Formula	System	Method	Remark	Site-projected net spin of p character (PAW sphere) [electrons]
monoclinic zirconium(IV) oxide	Sc on the Zr site, charge +1, spin 1, about C1 symmetry, nucleus: O with 1 Sc at 2.16 Å and 2 Zr at 2.19 to 2.26 Å, with the most spin	hybrid DFT (HSE06)	a lower, rearranged state exists	0.668
2H-aluminium nitride	Cr on the Al site, charge 0, spin 3/2, about Cs symmetry, nucleus: N with 3 Al at 1.89 Å and 1 Cr at 1.97 Å, 1.97 Å from the atom with the most spin	hybrid DFT (HSE06)	-	-0.014